The (010) facet of monoclinic C3Cd2MgN6 (space group No. 12) (10.3 Å thick layer) was studied in PBEsol, where its calculated electronic band gap equals 2.34 eV.
TaVCN (space group Cm) was studied in PBE, where its crystal density equals 10.51 g/cc, its avg. NN distance r_NN equals 2.147 Å, its unit cell dimension a equals 5.841 Å, its cell parameter along the b axis equals 5.573 Å, its c-axis lattice parameter equals 5.796 Å and its conventional unit-cell parameter β equals 120.2 degrees.
A neutral S vacancy in ZnCd3S4 (space group P-43m) (32-atom cell, from the pure elements) was studied in PBEsol, where its E_form equals 2.49 eV.
Within PBEsol, a neutral Te vacancy in a sheet of HfSeTe (48-atom supercell) (remark: doubtful) is found to have a WF of 4.68 eV.
A nanosheet of trigonal HfTe2 (space group No. 164) (1-layer) was studied in r²SCAN, where its WF equals 4.76 eV.
A W atom occupying a Mo lattice site in hexagonal MoS2TaTe2 (space group No. 187) (1-in-4 replacement) was studied in SevenNet-l3i5 (machine-learned potential) (remark: doubtful: it includes the strain energy of another functional's geometry), where its substitution energy E_sub equals 0.14 eV.
Mg6P3Br2Cl (space group R32) was studied in PET-OMAD-S+D3(BJ) (machine-learned potential), where its bulk modulus K equals 52 GPa.
Within PBE, the (010) surface of NaMnH4 (space group Cmmm) (13.5 Å film) is found to have a WF of 4.56 eV.